DFT results

PBEsol on HSE06 geometries predicts that Be incorporated on the Ga sublattice adjacent to Li in an interstitial position (Be<sub>Ga</sub>–Li<sub>i</sub>) in β-Ga<sub>2</sub>O<sub>3</sub> (C2/m) (charge +1, spin 1/2, on the Ga site with 4 O at a mean 1.84 Å, about Cs symmetry, nucleus: Ga with 6 O at 1.91 to 2.08 Å, 2.08 Å from the atom with the most spin, mean of 2 alike) (remark: the isotropic part lacks core polarization) has an A<sub>iso</sub>(⁶⁹Ga) of -55.8 MHz and a dipolar hyperfine coupling T(⁶⁹Ga) (A∥ = A<sub>iso</sub> + 2T) of 0.23 MHz.

DD-PBE0 on HSE06 geometries gives B incorporated on the Ga sublattice adjacent to Sc incorporated on the Ga sublattice (B<sub>Ga</sub>–Sc<sub>Ga</sub>) in alpha-GaN (charge +1, spin 1/2, about Cs symmetry, nucleus: Ga with 4 N at 1.92 to 1.94 Å, 1.94 Å from the atom with the most spin, mean of 2 alike) (remark: the isotropic part lacks core polarization) an A<sub>iso</sub>(⁶⁹Ga) of -99.3 MHz and a dipolar hyperfine coupling T(⁶⁹Ga) (A∥ = A<sub>iso</sub> + 2T) of -1.18 MHz.

r2SCAN on HSE06 geometries gives Mn incorporated on the Ga sublattice (Mn<sub>Ga</sub>) in zincblende GaAs (charge 0, spin 2, about C3v symmetry, nucleus: Ga with 4 As at 2.43 to 2.46 Å, 4.04 Å from the atom with the most spin, mean of 6 alike) (remark: the isotropic part lacks core polarization; in a test radical the isotropic part was over 25% off the all-electron value) an A<sub>iso</sub>(⁶⁹Ga) of 20.4 MHz and a dipolar hyperfine coupling T(⁶⁹Ga) (A∥ = A<sub>iso</sub> + 2T) of 0.90 MHz.

PBEsol on HSE06 geometries predicts that Cd on Ga's site next to Cd on Ga's site in zinc-blende GaP (F-43m) (charge -1, spin 1/2, about C2v symmetry, nucleus: Ga with 4 P at 2.30 to 2.37 Å, 2.3 Å from the atom with the most spin, mean of 2 alike) (remark: the isotropic part lacks core polarization) has an A<sub>iso</sub>(⁶⁹Ga) of -25.0 MHz and a dipolar hyperfine coupling T(⁶⁹Ga) (A∥ = A<sub>iso</sub> + 2T) of -0.90 MHz.